When a dilute As solute in CoNiSi2 (Pmn21) is calculated with r2SCAN, the solution enthalpy ΔH_sol of arsenic is 0.26 eV, the enthalpy of dissolution per As atom at saturation is 0.43 eV, the change in crystal volume on incorporating a single arsenic impurity is 3.1 Å3 and the change in heat of solution ΔH_sol on going from the elemental reference to saturation is 0.17 eV. We ran r2SCAN on a dilute As dopant in Co3 Ge4 W1 (No. 146) and found that its solution enthalpy ΔH_sol of arsenic is 0.03 eV, its enthalpy of dissolution per As atom at saturation is 0.35 eV, its change in crystal volume on incorporating a single arsenic impurity is 0.9 Å3 and its change in heat of solution ΔH_sol on going from the elemental reference to saturation is 0.31 eV.